Simulation summary

crystal & symmetry & system & theory & remark & result \\
\hline
GaAl3SbAs3 & Pmm2, #25 & - & HSE06 & - & longitudinal wave velocity of the polycrystalline aggregate 5.428 km s⁻¹; speed of sound (shear waves, polycrystal) 3.137 km s⁻¹; Debye characteristic temperature from elastic data 357.6 K \\
GaSeCl & P2_1/m, #11 & constrained to the GaSCl lattice & HSE06+D3 & without LO-TO splitting & highest Γ-point phonon frequency 432 cm⁻¹ \\
MgBiO3 & R-3 & -1% biaxial strain in the (10-10) plane & r2SCAN & - & strain energy per atom 2.074 meV/atom; half-trace of the in-plane stress tensor (compression negative) -2.480 GPa \\
Pt2Zn2Si & P-3m1, #164 & constrained to the Pt2Zn2Ge lattice & MS1 & - & mean density of states in a window of roughly ±0.2 eV centred on E_F 0.320 states/eV per atom \\
Sc2InN3 & I4/mmm, #139 & - & B3LYP & - & calculated smallest valence-to-conduction band gap at the same k-point 2.071 eV \\
TiCoIrSn & I-4m2 & - & AM05 & doubtful: the average over energy may be far from the value at the Fermi level itself, and can even change the other way & mean density of states in a window of roughly ±0.2 eV centred on E_F 0.714 states/eV per atom; average Fermi velocity 1.794 10⁵ m/s \\
MnAu2Ga & Fm-3m, #225 & [110] axis strained uniaxially by -1.2% & WC & - & magnetic moment per atom 1.0 μB/atom \\
Na2AuBr & Fm-3m, #225 & - & r2SCAN & - & E_f -0.9 eV per atom \\